Computed values

We ran DD-PBE0 on HSE06 geometries on Zn on Al's site next to a vacancy of Al in wurtzite AlN (P63mc) (charge 0, spin 1, about Cs symmetry, nucleus: N with 3 Al at 1.88 to 1.90 Å, 3.55 Å from the atom with the most spin, mean of 2 alike) (remark: the ground state is unsure; may be spin-contaminated) and found that its a_iso(¹⁴N) is 12.6 MHz, its dipolar hyperfine coupling T of ¹⁴N (A∥ = A_iso + 2T) is 18.8 MHz, its ¹⁴N nuclear quadrupole coupling constant is 5.81 MHz and its net spin within the atom's Voronoi cell is 0.846 electrons.

We ran HSE on an Al-for-B substitution next to a vacant N site in h-BN (at the measured lattice, charge 0, spin 1/2, about C2 symmetry, nucleus: N with 3 B at 1.43 to 1.46 Å, 1.43 Å from the atom with the most spin, mean of 2 alike) and found that its a_iso(¹⁴N) is 1.95 MHz, its dipolar hyperfine coupling T of ¹⁴N (A∥ = A_iso + 2T) is 0.84 MHz, its ¹⁴N nuclear quadrupole coupling constant is -0.41 MHz, its η is 0.38, its net spin within the atom's Voronoi cell is 0.004 electrons and its integrated p spin density inside the atomic PAW sphere is 0.001 electrons.

When an Au-for-Ga substitution in alpha-GaN (charge -1, spin 1/2, about C3v symmetry, nucleus: N with 4 Ga at 1.96 Å, 3.2 Å from the atom with the most spin) is calculated with PBEsol on HSE06 geometries, the a_iso(¹⁴N) is 9.92 MHz, the dipolar hyperfine coupling T of ¹⁴N (A∥ = A_iso + 2T) is 0.72 MHz, the ¹⁴N nuclear quadrupole coupling constant is 0.09 MHz and the net spin within the atom's Voronoi cell is 0.020 electrons.

When Hf on Si's site next to O on N's site in β-Si3N4 (P63/m) (charge 0, spin 1/2, on the N site with 3 Si at a mean 1.73 Å, about Cs symmetry, nucleus: N with 3 Si at 1.73 to 1.75 Å, 3.21 Å from the atom with the most spin) is calculated with PBEsol on HSE06 geometries (remark: this charge is never the stable one), the a_iso(¹⁴N) is 19.6 MHz, the dipolar hyperfine coupling T of ¹⁴N (A∥ = A_iso + 2T) is 1.19 MHz, the ¹⁴N nuclear quadrupole coupling constant is -2.02 MHz and the net spin within the atom's Voronoi cell is 0.044 electrons.